Computed values

1. HfN in Fm-3m, Br trapped at a vacancy of N, Br adjacent to 6 Hf and 12 N, including the cost of creating the N vacancy, relative to gas-phase Br2 and pure nitrogen: PBEsol on rescaled r2SCAN geometries (remark: not checked against measurements) solution energy without ZPE correction 7.27 eV, ZPE-corrected solution energy (ZPE from r2SCAN) 7.31 eV
2. Si2H6 adsorbed on Si-terminated Mo3Si(110) precovered with 3.7 PF3 per nm², 1.35 nm² cell: r2SCAN+rVV10//rev-vdW-DF2 (remark: the same calculation in rev-vdW-DF2 missed its lab check on clean surfaces; the layer rearranges into a higher form than its reference, and a lower one may exist; an adsorbate has partly split) change in adsorbate binding energy from the clean surface (positive = weakened, negative = strengthened) 0.82 eV